Computed values

formula & symmetry & case & functional & calculated band gap [eV] \\
\hline
NaLiTe & Pnma & (010) surface, 4.6 Å film & DFT-HSE06 & 2.75 \\